[rev-vdW-DF2] a layer of atomic F on the Si-terminated hexagonal MoSi2(10-11) surface, 9.8 F atoms/nm² (remark: this method missed its lab check on pure metals; metastable, as a structure with a displaced host atom lies lower): mean adsorption energy per F atom, F taken from gaseous HF minus ½ H2, negative if exothermic = -1.21 eV